Computed values

GdNi [Cmcm] | BEEF-vdW, with its ensemble's spread | enthalpy of formation: -0.43 eV per atom; vs experiment: formation enthalpy = -60 kJ/mol (298 K, high temperature calorimetry)